ordered CoGe0.5Si0.5 (space group P21, No. 4) was studied in r2SCAN, where its volume per atom equals 11.2 Å³/atom. lanthanum bismuth telluride (La4Bi3Te) (space group I4/mmm, No. 139) was studied in r²SCAN+rVV10, where its compression modulus equals 55 GPa. Ba3SiO5 (space group I4/mcm, No. 140) was studied in r²SCAN+rVV10, where its compression modulus equals 88 GPa. Within Boltzmann equation in the hybrid HSE06+D3, SbSe2 (space group C2/m, No. 12) (remark: relaxed again to a c axis 7% shorter than its try's) is found to have a lattice thermal conductivity anisotropy ratio κ_max/κ_min at 300 K (BTE, HSE06) of 4.77, an off-diagonal fraction κOD/κL at 300 K from phonon Boltzmann transport at the HSE06 level of 17.00 %, a phonon ⟨Γ/ω⟩ at 300 K (HSE06, BTE) of 5.40 %, a phonon thermal conductivity κph in the direction where it is lowest, from the Boltzmann equation with HSE06 at 300 K of 0.50 W/m·K and a κl,avg (HSE06, T = 300 K) of 1.35 W/m·K. Within r2SCAN, the (211) face of lead palladium oxide (PbPd2O4) (space group I41/a, No. 88) is found to have a surface energy σ of 1.18 J/m^2. Within r²SCAN, harmonic, Zr3CuC (space group Cmcm) is found to have a lowest Γ-point optical phonon frequency (r2SCAN, negative if imaginary) of 91 cm-1, a highest q = 0 phonon frequency from the analytic part of the r2SCAN dynamical matrix of 544 cm-1, a lowest wavenumber of the cell-doubling phonons calculated with r2SCAN (negative if imaginary) of 52 cm-1, a r2SCAN most negative phonon frequency (0 if no imaginary modes) of 0 cm-1, an upper limit of the r2SCAN phonon spectrum of 550 cm-1 and a r²SCAN mean phonon frequency of 232 cm-1. Within r²SCANh, Zr3TiSn4O12 (space group Pm) is found to have a magnetic moment per atom of 0.00 μB per atom. Within r²SCANh, Cs2WO8 (space group P21/c, No. 14) (remark: without LO-TO splitting) is found to have a highest phonon wavenumber at q = 0 (without LO–TO splitting) of 957 cm-1.